DFT results

crystal  symmetry  case  method  result
TlPm₂I₂  R3̄m  -  rev-vdW-DF2  volume 35.2 Å³ per atom
ScCu3Al2  P63/mmc  (10-13) surface  r2SCAN  surface formation energy 1.65 J m-2
Fe13Ge2  P-1  -  r²SCAN+rVV10  ρ_calc 8.17 g/cm³; energy relative to competing phases 11 meV per atom; atomization energy per atom 4.86 eV per atom; DOS(EF) 0.50 per eV per atom
Sc₈ZrN₆  R3̄  -  Meep, on r²SCAN  wire-grid polarizer extinction ratio at 365 nm 7.6 dB; transmittance of the wire-grid polariser at a wavelength of 365 nm 66 %